First-principles data

With r²SCAN+rVV10, we obtain for a Pb-for-Ga substitution in NaIn2GaF6 (space group Fm-3m, no. 225) (1 in 4) a substitution energy of 2.78 eV. With optB88-vdW, we obtain for an As-for-Si substitution in Ta2Ni2GeSi (space group Pmc2_1, no. 26) (1 in 4) (remark: doubtful: it includes the strain energy of another functional's geometry) a substitution energy of 0.87 eV. With DFT-HSE06, we obtain for a Sn-for-Sb substitution in BaSrAg2Sb2 (space group P-3m1, no. 164) (1 in 8) (remark: doubtful: it includes the strain energy of another functional's geometry) a substitution energy of 1.29 eV. Calculations on a Li-for-Cu substitution (6-fold site) in Ni3Cu3S8 (space group R-3m, no. 166) (1 in 6) with DFT-r2SCAN yield a substitution energy of -0.89 eV. With DFT (LDA), we obtain for Ga substituting for In in Cu3In (space group C2/m) (1 in 8) (remark: doubtful: it includes the strain energy of another functional's geometry) a substitution energy of -0.55 eV. With PET-OMat-S (machine-learned potential), we obtain for a Ge-for-Al substitution in Ag7Al (space group P4/mmm, no. 123) (1 in 4) a substitution energy of 0.67 eV. With r²SCAN+SOC, we obtain for Cd substituting for Ta in Ta3Sn (space group Pm-3n) (1 in 24) a substitution energy of 1.10 eV. With DFT-PBEsol, we obtain for an Al-for-Ge substitution in HfGe (space group Fm-3m, no. 225) (1 in 16) a substitution energy of 1.67 eV. Calculations on Na substituting for Si (site 2 of 2) in Pd2Si (space group P31m) (1 in 9) with optB88-vdW (remark: doubtful: it includes the strain energy of another functional's geometry) yield a substitution energy of 1.44 eV. With r²SCAN+SOC, we obtain for a Ga-for-Ge substitution (next to 3 Hf and 6 Rh) in HfRhGe (space group P31m, no. 157) (1 in 9) a substitution energy of -0.04 eV. With DFT-r2SCAN, we obtain for a Mo-for-Zr substitution in Zr3Au2Al (space group Fd-3m, no. 227) (1 in 12) a substitution energy of 1.30 eV. Calculations on a Ca-for-Ba substitution in BaLaTi2O5 (space group P4/mmm, no. 123) (1 in 4) with PET-OMAD-S (machine-learned potential) yield a substitution energy of 0.30 eV. With PET-OMat-S (machine-learned potential), we obtain for a S-for-I substitution in H6AlO4I (space group C2/c, no. 15) (1 in 4) a substitution energy of 2.16 eV. Calculations on a Pd-for-Ru substitution in V2Ru (space group I4/mmm, no. 139) (1 in 9) with DFT-PBEsol yield a substitution energy of 1.11 eV. Calculations on an In-for-Au substitution in MgYAu2 (space group Fm-3m, no. 225) (1 in 16) with rVV10 (remark: doubtful: it includes the strain energy of another functional's geometry) yield a substitution energy of 0.91 eV. With vdW-DF2, we obtain for a S-for-Se substitution in tetradymite-type Bi2Se2Te (1 in 14) (remark: doubtful: it includes the strain energy of another functional's geometry) a substitution energy of -0.11 eV. With DFT-r2SCAN, we obtain for Ge substituting for Ti in TiAu2 (space group I4/mmm) (1 in 9) a substitution energy of 2.11 eV. With MACE-MPA-0 (machine-learned potential), we obtain for a C-for-Sb substitution in SbTeSe (space group C2/m, no. 12) (1 in 12) a substitution energy of 3.40 eV. Calculations on a Cd-for-Au substitution in Hf3Ir2Au3 (space group P-62m, no. 189) (1 in 9) with PET-OMAD-S (machine-learned potential) yield a substitution energy of 0.47 eV. With SOGGA, we obtain for an Al-for-Pt substitution in filled skutterudite BaPt4Ge12 (1 in 8) (remark: doubtful: it includes the strain energy of another functional's geometry) a substitution energy of 1.53 eV. With rMS-RPBEl, we obtain for an Al-for-Pd substitution (next to 7 Pd and 5 Ti) in Ti2Pd3 (space group C2/m, no. 12) (1 in 18) (remark: doubtful: it includes the strain energy of another functional's geometry) a substitution energy of 0.05 eV. Calculations on Pt substituting for Ti (3-fold site) in Ti8C5 (space group R-3m) (1 in 16) with SOGGA (remark: doubtful: it includes the strain energy of another functional's geometry) yield a substitution energy of 1.07 eV. Calculations on a Bi-for-Ge substitution (site 1 of 3) in orthorhombic barium digermanide (1 in 32) with DFT-PBEsol yield a substitution energy of 0.39 eV. With DFT-r2SCAN, we obtain for a H-for-O substitution (site 4 of 6) in P2WO8 (space group P-1, no. 2) (1 in 32) (remark: doubtful: it includes the strain energy of another functional's geometry) a substitution energy of 5.25 eV.